First-principles data

BaSmCuO$_2$(BO$_3$) in P4bm
functional: r2SCAN+U
nearest-neighbour bond length d(B–O): 1.38 angstrom
nearest-neighbour bond length d(Cu–O): 1.93 angstrom
nearest-neighbour bond length d(Sm–O): 2.45 angstrom
nearest-neighbour bond length d(Ba–O): 2.78 angstrom

Cs$_2$YThS$_4$ in P2/m
functional: r2SCAN+rVV10
nearest-neighbour bond length d(Y–S): 2.79 angstrom
nearest-neighbour bond length d(Th–S): 2.81 angstrom
nearest-neighbour bond length d(Cs–S): 3.43 angstrom